{"compound": "YSc₂In₂N₅", "space_group": "Imm2", "system": "(001) plane strained biaxially by +2%", "method": "PBEsol", "electron effective mass [m0]": 0.28}
{"compound": "LuSc₂CoSi₃", "space_group": "C2/m", "method": "PBE", "formation energy from the elements [eV per atom]": -0.82}
{"compound": "Nb3As", "space_group": "Pm-3n", "method": "r2SCAN", "remark": "doubtful", "density of states within about 0.2 eV of the Fermi energy [states/eV per atom]": 0.408}
{"compound": "Ga₄AsN₃", "space_group": "Cm", "method": "LDA", "density of states within about 0.2 eV of the Fermi energy [states/eV per atom]": 0.074}
{"compound": "tetragonal PbTiO₃", "space_group": "P4mm", "system": "under uniaxial strain of +0.8% in the [110] direction", "method": "PET-OMat-S+D3(BJ) (machine-learned potential)", "remark": "without LO-TO splitting", "ω_max(Γ) [cm⁻¹]": 654, "expt.": "unstrained PbTiO3 (tetragonal, P4mm): highest zone-centre phonon = 794 cm⁻¹ (single crystal, A1(LO3) mode, Raman)"}
{"compound": "orthorhombic MgGeN2", "space_group": "Pna21", "method": "PBEsol", "atomic volume [Å^3/atom]": 11.8}
{"compound": "BaPbSn₂O₆", "space_group": "P4/mmm", "system": "under uniaxial strain of -0.8% in the [110] direction", "method": "HSE06@PBE", "calculated minimum direct energy gap [eV]": 3.578}
{"compound": "ScGaO₃", "space_group": "Pm3̄m", "method": "MACE-MPA-0 (machine-learned potential)", "formation energy from the elements [eV per atom]": -1.70}
{"compound": "Na2Zn2O3", "space_group": "P21/c", "system": "-1.2% biaxial strain in the (100) plane", "method": "PBEsol", "electron effective mass [m0]": 0.23}
{"compound": "Pt₂Al₃", "space_group": "P3̄m1", "method": "PBE", "atomic volume [Å^3/atom]": 16.5}
{"compound": "Pb2LaNbO6", "space_group": "Pmm2", "system": "-1% uniaxial strain along [001]", "method": "PBEsol", "energy relative to the unstrained structure [meV per atom]": 0.283, "uniaxial tensile stress (negative in compression) [GPa]": -0.316}
{"compound": "SrIn₂As₂", "space_group": "P6₃/mmc", "method": "r2SCAN", "lowest Γ-point phonon frequency excluding acoustic modes (imaginary reported as negative) [cm⁻¹]": 32.51}
{"compound": "LaSc₂RuO₆", "space_group": "R3", "method": "PBEsol", "maximum site-projected spin moment [μ_B]": 0.592}
{"compound": "LuNbO4", "space_group": "P-4m2", "method": "SevenNet-0 (machine-learned potential)", "remark": "without LO-TO splitting", "ω_max(Γ) [cm⁻¹]": 634}
{"compound": "HfSe₂", "system": "two-dimensional crystal", "method": "PBEsol", "unit cell dimension a [Å]": 3.709, "mean distance to the closest neighbouring atom [Å]": 2.655, "thickness between the outermost atoms [Å]": 3.140, "distance from selenium to the closest atom in its first coordination shell [Å]": 2.655, "maximum first-shell Se–neighbour separation r_max [Å]": 2.655}
{"compound": "LiInO2", "space_group": "I41/amd", "system": "+3.6% biaxial strain in the (100) plane, other dimensions held", "method": "PBEsol", "remark": "without LO-TO splitting", "ω_max(Γ) [cm⁻¹]": 536}